compound, space group, functional, result
DyMoO4Cl, C2/m, r2SCAN, field gradient Vzz (Mo) 7.87 ×10²¹ V/m²; field gradient's asymmetry (Mo) 0.12; quadrupole coupling size (Mo) 4.19 MHz; highest NQR line (Mo) 1.25 MHz; field gradient Vzz (Cl) 3.92 ×10²¹ V/m²; field gradient's asymmetry (Cl) 0.45
hexagonal RaCoO3, "P63/mmc, hexagonal", r2SCAN+U, field gradient Vzz (O) -12.8 ×10²¹ V/m²; field gradient's asymmetry (O) 0.21; quadrupole coupling size (O) 7.91 MHz; highest NQR line (O) 2.35 MHz
monoclinic Ti4CN3, "P2/c, monoclinic", r2SCAN, field gradient Vzz (C) -0.07 ×10²¹ V/m²; field gradient's asymmetry (C) 0.20
rhombohedral MgPd4GaAl2, "R-3m, rhombohedral", r2SCAN, field gradient Vzz (Mg) 0.04 ×10²¹ V/m²; field gradient's asymmetry (Mg) 0.00; quadrupole coupling size (Mg) 0.208 MHz; highest NQR line (Mg) 0.062 MHz; field gradient Vzz (Ga) -1.05 ×10²¹ V/m²; field gradient's asymmetry (Ga) 0.00
tetragonal LaCuGa2Al, "I-4m2, tetragonal", r2SCAN, field gradient Vzz (La) 4.75 ×10²¹ V/m²; field gradient's asymmetry (La) 0.00; quadrupole coupling size (La) 23.7 MHz; highest NQR line (La) 5.07 MHz; field gradient Vzz (Cu) -2.26 ×10²¹ V/m²; field gradient's asymmetry (Cu) 0.00
hexagonal BaAg4Sn6, "P-6m2, hexagonal", r2SCAN, field gradient Vzz (Ba) -1.60 ×10²¹ V/m²; field gradient's asymmetry (Ba) 0.00; quadrupole coupling size (Ba) 9.16 MHz; highest NQR line (Ba) 4.58 MHz
monoclinic LaPSe4, "P21/m, monoclinic", r2SCAN+rVV10, field gradient Vzz (La) -7.86 ×10²¹ V/m²; field gradient's asymmetry (La) 0.76; quadrupole coupling size (La) 39.2 MHz; highest NQR line (La) 7.87 MHz; field gradient Vzz (P) -1.74 ×10²¹ V/m²; field gradient's asymmetry (P) 0.69
La3Ir4Sn4, I-43m, r2SCAN, field gradient Vzz (La) -26.6 ×10²¹ V/m²; field gradient's asymmetry (La) 0.00; quadrupole coupling size (La) 133 MHz; highest NQR line (La) 28.4 MHz; field gradient Vzz (Sn) -24.0 ×10²¹ V/m²; field gradient's asymmetry (Sn) 0.00